Calculated properties

1. monoclinic HfO2 [P21/c], interstitial H next to interstitial N: HSE06 (remark: the host may rearrange around H_i–N_i(-4); H_i–N_i(-4) may not be converged; H_i–N_i can rearrange into a lower defect) metastable transition level above valence band (-3/-4) 3.01 eV, metastable transition level below conduction band (-3/-4) 2.68 eV